Calculated properties

crystal & space group & functional & remark & total energy with respect to the I-42m-ordered phase [meV/atom] \\
\hline
Ga1 Hg2 Na1 S4 & No. 1 & BEEF-vdW & doubtful: it includes the strain energy of another functional's geometry & 18.67 \\
In4AsSb3 & Amm2 & AM05 & doubtful: it includes the strain energy of another functional's geometry & 6.975 \\
Br4 Hg1 Li2 & No. 39 & PBEsol & - & 16.56 \\
Cu1 Ga1 Mg2 Se4 & No. 5 & PET-MAD-S 1.6 (machine-learned potential) & - & -4.073 \\
Cu1 Ga1 Se4 Zn2 & No. 38 & r²SCAN+rVV10 & doubtful: it includes the strain energy of another functional's geometry & 46.05 \\
Ag2 Ge1 Mg1 Te4 & No. 1 & TPSS & doubtful: it includes the strain energy of another functional's geometry & -0.119 \\
Cd1 Cu2 Sn1 Te4 & No. 82 & revPBE0 & doubtful: it includes the strain energy of another functional's geometry & 8.420 \\
Al1 Cu2 In1 Se4 & No. 40 & HSE06 & doubtful: it includes the strain energy of another functional's geometry & 35.42 \\